First-principles data

compound & symmetry & theory & E$_{form}$ [eV atom⁻¹] \\
\hline
RhReHf$_2$ & P4/mmm, No. 123 & r2SCAN & -0.79 \\